Simulation summary

We ran rev-vdW-DF2 on Rh(CO) adsorbed on Si-terminated MnP-type RhSi(011) (axes b < a < c) precovered with 2.5 Cl per nm² (1.58 nm² surface supercell) and found that its shortest Rh-Si distance (adsorbate Rh, surface Si) is 2.28 Å, its shortest Rh_ads–Rh_surf distance is 2.71 Å, its Rh–C bond distance in the adsorbate is 1.87 Å and its C–O bond distance in the adsorbate is 1.15 Å. We ran r2SCAN with semicore states on an O atom (bonded to 1 In and 2 Ga at 1.83 to 2.08 Å) in amorphous In-Ga-O with In:Ga = 1:2 (non-defective cell, melt-quench realization 4) (remark: such values missed their lab check; a learned potential made the glass) and found that its ¹⁷O quadrupolar coupling constant C_Q is 5.70 MHz.